a-HfO₂ (6.7 OH/nm²), trimethylindium adsorbed on a full inhibitor layer of (dimethylamino)trimethylsilane (bound by SiMe3(NMe2) + H* → SiC3H9* + C2H7N; 2.5 per nm²), less one molecule per cell,, at a gas pressure of 10 Pa, in a 1.19 nm² simulation cell by transition-state theory on ωB97M-V//r2SCAN+rVV10 (remark: not checked against measurements; one patch of a glass that a learned potential made; with estimated vibrations) => log10 of the equilibrium fractional coverage by the intact molecule, ignoring reactions (250 °C) -3.1
W(110)-(2×1)-O (0.5 ML, threefold hollow sites), MoCl5 adsorbed on a full inhibitor layer of aniline (bound by aniline → C6H6N* + ½ H2; 3.5 per nm²), less one molecule per cell,, at a gas pressure of 10 Pa, in a 1.70 nm² simulation cell by transition-state theory on rev-vdW-DF2//r2SCAN+rVV10 (remark: not checked against measurements; with estimated vibrations) => log10 of the equilibrium fractional coverage by the intact molecule, ignoring reactions (400 °C) -0.4